DFT results

| Formula | Space group | Case | Theory | Result |
|---|---|---|---|---|
| orthorhombic Mn₃NbO₈ | No. 71 | - | HSE | mean atomic volume 10.1 Å3/atom |
| rhombohedral Ga₂HgSe₂Si₆ | No. 166 | - | r2SCAN+rVV10 | mean atomic volume 23.1 Å3/atom |
| trigonal Ag₃Al₅Ga | No. 156 | spin-orbit: if heavy | isotropic Eliashberg theory in r2SCAN | T_c (isotropic Migdal–Eliashberg) 0.9 K |
| tetragonal AlAs₄SiTlZn | No. 82 | - | HSE | calculated bandgap energy 1.43 eV |
| hexagonal Be₃N | No. 182 | - | r²SCAN | calculated bandgap energy 0.00 eV |
| rhombohedral ZnSiO₃ (zinc metasilicate) | No. 161 | - | r2SCAN, harmonic | lowest Γ-point optical phonon frequency (r2SCAN, negative if imaginary) 105 cm-1; highest zone-centre mode frequency from r²SCAN, neglecting LO–TO splitting 842 cm-1; lowest wavenumber of the cell-doubling phonons calculated with r2SCAN (negative if imaginary) 94 cm-1; softest unstable phonon frequency calculated with the r2SCAN functional (negative, or 0 if there is none) 0 cm-1; phonon cutoff frequency from r2SCAN 883 cm-1; average phonon frequency ⟨ω⟩ calculated with r2SCAN 449 cm-1 |
| V2Si4O11 | P1 | - | r2SCAN+U | calculated bandgap energy 1.83 eV |
| hexagonal CdS₂ | No. 194 | (0001)-oriented surface | r2SCAN+D4 | VBM depth below vacuum 5.31 eV |
| Ti3Ta2N4 | P-3m1 | - | r²SCAN | ω_p,mid/ω_p,max (principal values) 1; solar absorptance α_s (flat surface) 33 %; visible light transmission (VLT) at 10 nm film thickness 43 %; −ε_1/ε_2 at 633 nm 0.67; R at 633 nm 59 %; polarised reflectance contrast ΔR at 633 nm 19 points |
| monoclinic AsRuTe | No. 14 | - | HSE | calculated bandgap energy 0.75 eV |
| orthorhombic AlHf₂Nb | No. 63 | (001)-oriented surface | r²SCAN | surface formation energy 2.07 J/m2 |
| rhombohedral O₁₂Sc₆W | No. 148 | - | r²SCAN | D_calc 4.98 g/cc; formation energy with respect to competing phases -10 meV/atom; atomization energy per atom 7.03 eV atom⁻¹ |
| monoclinic CuIr₂Ni₂ | No. 12 | - | r2SCAN+rVV10 | mean atomic volume 12.2 Å3/atom |
| monoclinic N₄OSi₃Zn | No. 12 | - | r²SCAN | calculated bandgap energy 3.74 eV |
| cubic Co₃Ni | No. 221 | - | r²SCAN | formation energy per atom -0.01 eV atom⁻¹ |
| SrPtO2 | Pmmm | (110) surface | r²SCAN | surface formation energy 0.65 J/m2 |